Computed values

formula & space group & functional & γ$_{s}$ [J m-2] & Φ [eV] \\
\hline
Sc$_{2}$TaPd$_{9}$ & No. 123 & r²SCAN, for its lowest face & 1.81 & 4.38 \\